Simulation summary

alpha-quartz SiO2 (P3221)
functional: PBE+D3
calculated band gap: 5.60 eV
measured: band gap = 9.0 eV (quartz, approximate)